Computed values

[HSE06+SOC] Mg2Cd3TeS4 in I-4m2: undoped Seebeck coefficient (a, 900 K) = -260 μV/K, undoped Seebeck coefficient (c, 900 K) = -1006 μV/K